Calculated properties

Crystal; Symmetry; Case; Functional; Magnetic moment [μB per atom]
MnPt8; I4/mmm; +2.25% shear strain between [100] and [001]; HISS; 0.9